CaCuO2 [P4/mmm], W substituting for Ca, 1 in 8 / rev-vdW-DF2 / mean density of states in a window of roughly ±0.4 eV centred on E<sub>F</sub> 0.297 states/eV per atom
MgPd<sub>6</sub>Sc [P4/mmm], neutral Mg<sub>Sc</sub>, calculated in a cell of 32 atoms / vdW-DF3-opt1 / mean density of states in a window of roughly ±0.4 eV centred on E<sub>F</sub> 0.837 states/eV per atom
CaLa<sub>3</sub>Se<sub>4</sub> [Pm-3m], neutral Xe<sub>i</sub>, calculated in a cell of 32 atoms / r²SCAN+D3(BJ)-ATM / mean density of states in a window of roughly ±0.4 eV centred on E<sub>F</sub> 0.475 states/eV per atom
AuNiTe<sub>4</sub> [P2/m], neutral V<sub>Te</sub> (4-fold site), calculated in a cell of 24 atoms / HSE06 / mean density of states in a window of roughly ±0.4 eV centred on E<sub>F</sub> 0.358 states/eV per atom
MoSi<sub>2</sub>W [P4mm], neutral V<sub>Mo</sub>, calculated in a cell of 32 atoms / r²SCAN+SOC / mean density of states in a window of roughly ±0.4 eV centred on E<sub>F</sub> 0.346 states/eV per atom
Al<sub>3</sub>Ga<sub>2</sub>Zn<sub>2</sub> [P-1] / LDA / mean density of states in a window of roughly ±0.4 eV centred on E<sub>F</sub> 0.366 states/eV per atom
Co<sub>7</sub>Ge<sub>6</sub>Hf<sub>4</sub> [Im-3m], Cd<sub>Ge</sub>, 16.7% Cd doping / HSE06 / mean density of states in a window of roughly ±0.4 eV centred on E<sub>F</sub> 0.329 states/eV per atom
Ag<sub>11</sub>CaZn [P-1], neutral V<sub>Ag</sub> (next to 9 Ag, 2 Ca and 1 Zn), calculated in a cell of 26 atoms / HSE06 / mean density of states in a window of roughly ±0.4 eV centred on E<sub>F</sub> 0.271 states/eV per atom